{"formula": "Sb2S2Te", "sg": "R-3m", "xc": "rev-vdW-DF2", "lowest Γ-point phonon frequency excluding acoustic modes (imaginary reported as negative) [1/cm]": 40.46}
{"formula": "intermetallic MgIrCuGa", "sg": "F-43m, cubic", "xc": "PBEsol", "lowest Γ-point phonon frequency excluding acoustic modes (imaginary reported as negative) [1/cm]": 113.3}
{"formula": "BaSrGe", "sg": "F-43m", "xc": "PET-MAD-S 1.6+D3(BJ) (machine-learned potential)", "heat of formation [eV/atom]": -0.7}
{"formula": "intermetallic MoCo", "sg": "P4/mmm, tetragonal", "case": "(001)-plane biaxial strain: -1%", "xc": "LDA", "theoretical band-gap energy [eV]": 0.0}
{"formula": "ordered Zr0.5Ti0.5Te2", "sg": "P2/m, monoclinic", "case": "uniaxially strained by -1% along [001]", "xc": "HSE06+D3(BJ)", "volume per atom [Å3/atom]": 26}
{"formula": "intermetallic La2Ir", "sg": "P-3m1, trigonal", "xc": "HSE06", "heat of formation [eV/atom]": -0.7}
{"formula": "CdIn2GeO6", "sg": "R-3, rhombohedral", "xc": "r2SCAN", "lowest Γ-point phonon frequency excluding acoustic modes (imaginary reported as negative) [1/cm]": 95.12, "average κ_L at 300 K [W m-1 K-1]": 6.359, "lattice thermal conductivity κ_⊥ (normal to c) at 300 K [W m-1 K-1]": 6.476, "orientation-averaged phonon thermal conductivity at 300 K for isotopically pure material [W m-1 K-1]": 6.393}
{"formula": "Sc2InGaN4", "sg": "Cmmm", "case": "+1.2% biaxial strain in the (100) plane", "xc": "HSE06", "theoretical band-gap energy [eV]": 1.3}
{"formula": "zinc titanium oxide (Zn6TiO8)", "sg": "Fm-3m, cubic", "case": "uniaxially strained by +1.5% along [111]", "xc": "r2SCAN", "remark": "without LO-TO splitting", "highest Γ-point phonon frequency [1/cm]": 630}
{"formula": "SrNbNO2", "sg": "I4cm, tetragonal", "xc": "HSE06", "heat of formation [eV/atom]": -2.4}
{"formula": "gold gallium telluride (AuGaTe2)", "sg": "I-42d, tetragonal", "xc": "SOGGA", "remark": "without LO-TO splitting", "highest Γ-point phonon frequency [1/cm]": 203}
{"formula": "ordered Mg0.5Zn0.5BeSeS", "sg": "P2, monoclinic", "xc": "PBEsol+U", "volume per atom [Å3/atom]": 19}
{"formula": "rhombohedral BaBiO3", "sg": "R-3", "case": "+2.25% shear strain between [1-100] and [0001]", "xc": "LAK", "remark": "doubtful: the cells may differ in a second way, such as a distortion that only some of them made, so their differences needn't come from the stated change", "theoretical minimum direct energy gap [eV]": 1.407}
{"formula": "Na4Br3F", "sg": "Pm-3m, cubic", "xc": "SCAN+rVV10", "m_h* (harmonic average over directions) [m0]": 1.272}
{"formula": "intermetallic MoMnFeAl", "sg": "P4mm, tetragonal", "xc": "HSE06", "lowest Γ-point phonon frequency excluding acoustic modes (imaginary reported as negative) [1/cm]": 176.5}
{"formula": "potassium barium tantalum oxide (K2BaTa2O7)", "sg": "I4/mmm, tetragonal", "case": "at a pressure of 16 GPa", "xc": "PBEsol", "volume per atom [Å3/atom]": 13}